DFT results

formula  space group  case  functional  remark  formation energy E_f [eV]
monoclinic Zn3S2Se  Cm  neutral interstitial Zn, under +1.2% of biaxial strain in the (11-20) plane ({110} on the underlying cubic axes), 24-atom cell, from the pure elements  r2SCAN  doubtful: it includes the strain energy of another functional's geometry  3.11
trigonal MgCd3Zn2Te6  P3m1  neutral vacancy on the Zn sublattice (site 2 of 2), 36-atom cell, from the pure elements  PBE+D3  doubtful: it includes the strain energy of another functional's geometry  2.15
cubic Na3CaYSe4  P-43m  neutral vacancy on the Y sublattice, 36-atom cell, from the pure elements  r2SCAN  -  9.00
Pt4Ge3Si3  P-6m2  neutral Ge vacancy (6-fold site), 30-atom cell, from the pure elements  PW91  doubtful: it includes the strain energy of another functional's geometry  1.18
fluorite CaF2  -  neutral vacancy on the Ca sublattice, 24-atom cell, F-rich  SevenNet-0+D3(BJ) (machine-learned potential)  -  1.94
rhombohedral Al2CS  R3m  neutral O interstitial defect, 28-atom cell, from the pure elements  PBEsol  -  -1.49
orthorhombic Pt10AuAlP2  Pmmm  neutral vacancy on the Pt sublattice (12-fold site), 28-atom cell, from the pure elements  PBE  -  0.81
CuInSSe  R3m  neutral S vacancy, 28-atom cell, from the pure elements  PBE  -  0.95
PtPd5Si3  Amm2  neutral Pd-on-Si antisite (next to 8 Pd and 1 Pt), 36-atom cell, from the pure elements  r2SCAN  -  2.49
trigonal Mg2ZnO3  P-3m1  neutral vacancy on the Zn sublattice, under +3% of biaxial strain in the (0001) plane ({111} on the underlying cubic axes), 24-atom cell, from the pure elements  PET-OMat-S+D3(BJ) (machine-learned potential)  -  5.33
kyanite (Al2SiO5)  -  neutral vacancy on the O sublattice (site 5 of 10), 32-atom cell, from the pure elements  PBE+D3  doubtful: it includes the strain energy of another functional's geometry  6.90
trigonal ordered HgS0.5Se0.5  P3m1  neutral Se-on-S antisite, 36-atom cell, from the pure elements  SevenNet-l3i5 (machine-learned potential)  -  -0.17